Computed values

- (101) surface of α-cristobalite SiO<sub>2</sub> with 4.9 Q³ silanols/nm², band of the Si-O stretch of OH bonded to Si (the lower in wavenumber of 2 such; one mode per cell) at the reacting site after the step O-SiH3* + H2O → O-SiH2(OH)* + H2 (earlier: SiH3(NiPr2) binds at O-H and loses NiPr2 as HNiPr2), simulation cell of 1.6 nm²: DFT-PBEsol (remark: the product may have lower forms) bond length averaged over the stretching bonds 1.658 Å
- Si(100)-(2×1), with one OH and one H on each dimer, and every OH on the same side of the row, band of the Si-O stretch of O bonded to Mo and Si (mixed with the Mo-O stretch of O bonded to Mo and Si; bend of OH bonded to Si; one mode per cell) at the reacting site after the step O-H* + MoO2Cl2 → O-MoO2Cl* + HCl, 1.2 nm² cell: rev-vdW-DF2 (remark: the product may have lower forms) bond length averaged over the stretching bonds 1.705 Å